Computed values

- monoclinic Pd6Ag3Ge (P2_1/m, #11): r2SCAN second-largest principal plasma energy ħω_p as a fraction of the largest 0.99, solar absorption efficiency of a flat surface 35 %, light transmittance τv of a layer of thickness 10 nm under daylight illumination 26 %, −Re(ε)/Im(ε) at a wavelength of 633 nm 0.43, reflectivity at 633 nm 63 %, ΔR between polarizations at 633 nm 1 points
- cubic ordered Hg0.25Cd0.75S (P-43m, #215): DD-RSH-CAM with spin-orbit coupling calculated difference between the lowest direct and fundamental band gaps (E_dir − Eg) in DD-RSH-CAM 0.00 eV
- NbV3O8 (Amm2): r2SCAN+U B0 201 GPa
- Fe2Co3 (I4/mmm), (110) surface: r2SCAN work function 4.89 eV
- Sr3Zn2As4 (C2/m): r2SCAN bandwidth of hyperbolic dispersion 0.07 eV, CIELAB chroma 5, CIE 1976 lightness (L*) 66.3, a* -1, CIELAB b* -5, solar absorption efficiency of a flat surface 68 %
- cubic ZrVF6 (Fm-3m, #225): HSE06 calculated VBM–CBM gap 3.19 eV
- orthorhombic CaTi2SnO6 (Amm2, #38): r2SCAN (remark: with spin-orbit coupling) E_compound − E_competing phases 41 meV atom⁻¹
- TiVO3 (R-3): r2SCAN+U atomic volume 10.5 Å³/atom